Crystal	Space group	Case	Theory	Remark	Result
monoclinic zirconium dioxide	-	+1% uniaxial strain along [010]	DFT-r2SCAN	doubtful: it includes the strain energy of another functional's geometry	E_strained − E_unstrained 0.283 meV atom⁻¹
Sr₂TiSnO₆	Fm3̄m	at 3 GPa	DFT-PBE	-	calculated lowest direct band-gap energy E_dir 3.138 eV
Na₄Ti₃Mn₂O₁₂	P3̄	-	PBE+U	-	highest spin magnetic moment among all atomic sites 2.960 Bohr magnetons
BaSrPb₂O₆	Pmma	Pmma order with 67% unlike pairs	DFT-PBEsol	-	mean atomic volume 15 Å3/atom
Sc₃GaN₄	Pm	-	DFT-PBE	without LO-TO splitting	ω_max(Γ) 642 cm-1
Hg₂Fe₂Nb₂O₉	P3̄c1	-	PBE+U	-	unit-cell edge length a 5.262 angstrom; cell parameter along the c axis 17.66 angstrom
VNb₂TaO₈	P2/m	-1.5% biaxial strain in the (100) plane, other dimensions held	DFT-PBE	doubtful	electronic DOS in a window of about ±0.4 eV centered on the Fermi energy 0.446 states/eV per atom; highest spin magnetic moment among all atomic sites 1.466 Bohr magnetons; E_strained − E_unstrained 7.580 meV atom⁻¹; direction-averaged in-plane stress σip (positive for tension) -6.557 GPa
Sr₃Hf₂ZrO₉	P4/mmm	+1.5% biaxial strain in the (001) plane	DFT-r2SCAN	-	unit-cell edge length a 4.182 angstrom; cell parameter along the c axis 12.29 angstrom; mass per unit volume 6.608 g/cm3; mean nearest-neighbour distance 2.237 angstrom; shortest Hf–neighbor distance in the first coordination shell 2.036 angstrom; distance from Hf to its farthest first-shell neighbor 2.091 angstrom
LaTe₂I₂	-	sheet	DFT (LDA)	doubtful: it includes the strain energy of another functional's geometry	E_f -1.1 eV per atom
ZrTiNb2N4	R3m	-2% biaxial strain in the (0001) plane	PET-OMat-S (machine-learned potential)	-	E_strained − E_unstrained 8.178 meV atom⁻¹; direction-averaged in-plane stress σip (positive for tension) -6.211 GPa
ZrSn₃S₈	R3̄m	+1.5% biaxial strain in the (0001) plane	DFT-r2SCAN	-	CBM effective mass 0.48 m0
TiNbC₂	P4/mmm	-	r²SCAN+rVV10	-	electronic DOS in a window of about ±0.2 eV centered on the Fermi energy 0.308 states/eV per atom; average Fermi velocity 6.543 10⁵ m/s